Simulation summary

[r2SCAN+rVV10] bare Ru(0001), surface Ru atom (bonded to H and 9 Ru, and to S of the adsorbate; 0.1 Å above the adsorbate-free surface's top heavy atom) beside reacted MeSH (split into CH3S (on Ru) and H (on Ru)), coverage 0.99 per nm² (remark: other products may be lower): Ru–H bond length = 1.83 Å, minimum Ru–Ru bond length = 2.63 Å, largest bond length d(Ru–Ru) = 2.79 Å, substrate–adsorbate bond distance d(Ru–S) = 2.29 Å